Simulation summary

According to GGA-PBEsol, neutral V_As (site 2 of 6) in Al2As6BGa3 (P3m1, No. 156) (48-atom cell) (remark: doubtful: the moment doesn't fit the electron count, so bands are partly filled on this k-mesh) has a net spin moment of the cell of 0.778 μB and a largest spin moment on one atom of 0.052 μB.

According to r2SCAN+rVV10, Mn_Nb in NbO5V (Pnma, No. 62) (1 in 4) has a net spin moment of the cell of 2.002 μB and a largest spin moment on one atom of 2.342 μB.

According to GGA-PBEsol, Fe_In in pyrochlore indium pyrosilicate (1 in 8) has a net spin moment of the cell of 5 μB and a largest spin moment on one atom of 3.806 μB.

At the GGA-PBEsol level, P substituting for S (site 2 of 3) in K3HWOS4 (Pmn21) (1 in 16) shows a net spin moment of the cell of 1 μB.